We ran r2SCAN+D3(BJ) on Nb1 Pt2 S4 Te2 (C2/m, no. 12) and found that its density is 7.173 g/cm3, its average nearest-neighbor distance is 2.473 angstrom, its lattice parameter a is 18.59 angstrom, its lattice parameter b is 3.579 angstrom, its c lattice constant is 6.071 angstrom and its lattice angle β of the conventional cell is 96.75 deg.

When Ge1 Re8 (I4/mmm, no. 139) is calculated with SevenNet-0 (machine-learned potential), the V/N is 15.0 Å³/atom.

When Zr2Mo3WO16 (P1) (-1% biaxial strain in the (001) plane) is calculated with PET-OMAD-S (machine-learned potential), the energy difference ΔE with respect to the unstrained lattice is 1.524 meV atom⁻¹ and the average in-plane stress (tensile positive) is -1.958 GPa.

When C1 Si5 (P2/m, no. 10) (-2.25% biaxial strain in (001), no Poisson relaxation) is calculated with revTPSS, the average DOS within approximately ±0.4 eV of the Fermi level is 0.127 states/eV per atom.